Computed values

Nb_ads on Si-terminated C40-NbSi2(10-11), terminating atoms displaced, lowest energy found at the periodicity of the truncated bulk; PBEsol + transition-state theory with r²SCAN vibrations (remark: the same calculation in r2SCAN missed its lab check on pure metals' adatoms; its lowest form is Nb on Si's site plus Si adatom; a lower path may exist; this form of the face wouldn't be stable in equilibrium); log10 of the defect's own diffusion coefficient in cm²/s at 300 °C (across [010]): -18.2; log10 of the surface mass-transport diffusivity δD in cm³/s at 100 °C (across [010], stoichiometric crystal): -49.4; log10 of the surface mass-transport diffusivity δD in cm³/s at 300 °C (across [010], stoichiometric crystal): -35.5; log10 of the surface mass-transport diffusivity δD in cm³/s at 400 °C (across [010], stoichiometric crystal): -31.7
the Σ3 (22-1)/(001)[1-10] asymmetric tilt grain boundary in CsCl-type RuAl; r²SCAN (remark: not checked against measurements); grain boundary energy: 1.312 J/m²; excess volume per area: 0.32 Å
amorphous multicomponent oxide with In, Ga and Zn cations in a mole ratio of 2:2:1, Zn atom (bonded to 4 O; 2.22 Å from the defect) at interstitial H (charge -1; as a hydroxyl; nearest metals Zn at 2.2 Å, In at 2.5 Å, In at 2.6 Å, Ga at 2.7 Å and Zn at 2.7 Å); r²SCAN (remark: not checked against measurements; a learned potential made the glass; metals trap two of the electrons, and in HSE06 such forms are almost never as stable as charge +1; includes a lasting rearrangement of the glass; without the cell's charged background, about 0.2 eV higher per unit of positive charge; with the core hole its sign may differ); initial-state Zn 1s binding-energy shift (relative to its element's mean in the defect-free film): 0.13 eV; initial-state Zn 1s binding-energy shift (relative to the same atom without the defect): 0.53 eV
β-silicon nitride, N_i, charge +2, spin 1/2, about Cs symmetry, nucleus: Si with 4 N at 1.67 to 1.94 Å, 2.68 Å from the atom with the most spin; HSE; net spin on the atom (in its Voronoi cell): 0.035 electrons; net s spin on the atom (in its PAW sphere): 0.005 electrons; net p spin on the atom (in its PAW sphere): 0.018 electrons; net d spin on the atom (in its PAW sphere): 0.009 electrons
amorphous SiO2 with 4.1 OH per 100 Å² of surface, reaction O-[C3H9Si]* + HfCp(OMe)3 → O-Hf(C5H5)(OMe)2* + [C3H9Si]OMe (HfCp(OMe)3 = (cyclopentadienyl)trimethoxohafnium) at a full inhibitor layer of (dimethylamino)trimethylsilane (bound by SiMe3(NMe2) + H* → SiC3H9* + C2H7N; 2.8 per nm²), less one molecule per cell,, 10 Pa gas pressure, 1.45 nm² cell; transition-state theory on HSE06-D3(BJ)//r²SCAN+rVV10 (remark: not checked against measurements; an unconfirmed saddle; one patch of a glass that a learned potential made; the separated products may be too high; the slab has a lower form; with estimated vibrations); log10 of the net rate per site in s⁻¹, ignoring competing reactions (150 °C): -20.0; log10 of the net rate per site in s⁻¹, ignoring competing reactions (250 °C): -17.2; log10 of the net rate per site in s⁻¹, ignoring competing reactions (350 °C): -15.3
dissociation of adsorbed BHCl2 into adsorbed BHCl and Cl on Ir(111); r²SCAN+rVV10//rev-vdW-DF2 (remark: the same calculation in rev-vdW-DF2 missed its lab check); activation barrier from the adsorbed reactant: 0.09 eV; energy of the transition state relative to the gas-phase reactant: -1.52 eV
tetragonal (P42/nmc) Hf0.5Zr0.5O2 with Sc on 6.25% of the cation sites and compensating vacancies on 1.56% of the O sites, clamped to the polar phase's (111) plane at -2% biaxial strain, in its own lowest orientation, one quasi-random Hf15Zr15Sc2O63 cell; r²SCAN+rVV10 (remark: this method missed its lab check; the tetragonal cell is distorted, and is tetragonal only on average); energy relative to the polar Pca21 film: 13.7 meV per formula unit
reduced-density amorphous InGaZnO4 (ρ = 5.53 g cm⁻³), In atom (neighbours O at 2.06, 2.06, 2.11, 2.13 and 2.23 Å; H at 2.11 Å; nearest metal Zn at 3.11 Å; 2.11 Å from the defect) at interstitial H (charge 0; as H on metal; nearest metals In at 2.1 Å, In at 2.7 Å, In at 2.8 Å, Zn at 3.0 Å and In at 3.4 Å); LAK on r²SCAN geometries (remark: a learned potential made the glass; the isotropic part lacks core polarization; this form is never the stable one in HSE06); isotropic ¹¹⁵In hyperfine coupling: -247 MHz; principal ¹¹⁵In hyperfine value (smallest in size): -226 MHz; principal ¹¹⁵In hyperfine value (middle in size): -254 MHz; principal ¹¹⁵In hyperfine value (largest in size): -260 MHz
Cr adatom on a free-standing 1T-PtS2 monolayer with a nearest-neighbour S divacancy across the layer, one vacancy in the top and one in the bottom face; r²SCAN+rVV10 (remark: not checked against measurements; may not be converged; the empty opening is metastable; a trap on the path costs more to leave; the highest hop lies on one face, not in the crossing; leaving the opening costs more); barrier to pass through the sheet from where it lands: 0.36 eV
bare Si(100), with buckled dimers (p(2×2)), O atom (bonded to C, and to Si of the surface) of intact adsorbed HCHO, coverage 0.85 per nm²; PBEsol ΔSCF on r²SCAN+rVV10 geometries; core-level O 1s binding energy (from the vacuum level of the adsorbate-free surface, calibrated to one measured line): 536.28 eV
pristine m-HfO2(-111) surface, band of the antisymmetric C-H stretch of CH3 bonded to Si (6 modes per cell) at the reacting site after the step SiMe3(NMe2) → SiMe3* + NMe2*, A_cell = 1.3 nm²; GGA-PBEsol (remark: the product may have lower forms); mean length of the stretching bonds: 1.104 Å
oxygen vacancy (V_O) in amorphous indium gallium zinc oxide with In:Ga:Zn = 3:1:2, realization no. 5 of the 168-atom cell, electron chemical potential at the CBM, atomic reference ½O2; r²SCAN (remark: a learned potential made the glass; not checked against measurements); lowest formation energy plus long-range migration barrier (charge +2): 2.75 eV